{"compound": "PdAu6Zn5", "space_group": "Cmmm, orthorhombic", "method": "r2SCAN meta-GGA", "reflectance (450 nm) [%]": 59, "reflectance (550 nm) [%]": 62, "reflectance (633 nm) [%]": 73, "reflectance (650 nm) [%]": 76}
{"compound": "YNb2Pd9", "space_group": "I4/mmm, tetragonal", "method": "r2SCAN meta-GGA", "reflectance (450 nm) [%]": 57, "reflectance (550 nm) [%]": 57, "reflectance (633 nm) [%]": 54, "reflectance (650 nm) [%]": 55}
{"compound": "Mg2Ag4Sn", "space_group": "Immm", "method": "r2SCAN meta-GGA", "reflectance (450 nm) [%]": 68, "reflectance (550 nm) [%]": 68, "reflectance (633 nm) [%]": 68, "reflectance (650 nm) [%]": 69}
{"compound": "Y4ScAg5", "space_group": "P4/mmm, tetragonal", "method": "r2SCAN meta-GGA", "reflectance (450 nm) [%]": 35, "reflectance (550 nm) [%]": 38, "reflectance (633 nm) [%]": 50, "reflectance (650 nm) [%]": 53}
{"compound": "Mg5Au2Sn2", "space_group": "Cmce", "method": "r2SCAN meta-GGA", "reflectance (450 nm) [%]": 79, "reflectance (550 nm) [%]": 79, "reflectance (633 nm) [%]": 78, "reflectance (650 nm) [%]": 77}
{"compound": "PdAgAl2", "space_group": "P4/mmm", "method": "r2SCAN meta-GGA", "reflectance (450 nm) [%]": 56, "reflectance (550 nm) [%]": 56, "reflectance (633 nm) [%]": 54, "reflectance (650 nm) [%]": 53}
{"compound": "Cr2RuC", "space_group": "R3m, rhombohedral", "method": "r2SCAN meta-GGA", "reflectance (450 nm) [%]": 68, "reflectance (550 nm) [%]": 69, "reflectance (633 nm) [%]": 68, "reflectance (650 nm) [%]": 68}
{"compound": "CaNiIn", "space_group": "C2/m", "method": "r2SCAN meta-GGA", "reflectance (450 nm) [%]": 48, "reflectance (550 nm) [%]": 53, "reflectance (633 nm) [%]": 58, "reflectance (650 nm) [%]": 59}